Computed values

crystal & symmetry & functional & result \\
\hline
B4 Nb2 Ta1 W1 & R3m & PBE & ρ_calc 10.34 g/cm^3; average nearest-neighbour interatomic distance 2.278 angstrom; cell parameter a 3.229 angstrom; unit-cell edge length c 31.69 angstrom; ⟨dNN⟩ (B site, 6-fold coordination) 2.284 angstrom \\
Ge1 Si1 V2 Zr2 & P4mm & PBEsol & electronic density of states near the Fermi level (within about 0.2 eV) 0.477 states/eV per atom \\